Computed values

HSE06 gives the Cd_Sb⁰ defect in tetragonal CdNaSb (P4/nmm, no. 129) (24-atom cell) a calculated ε(lowest unoccupied) − ε(highest occupied) of 0.000 eV.
PBEsol predicts that tetragonal CuPt2W (P4/mmm, no. 123) has a bulk elastic modulus of 260 GPa.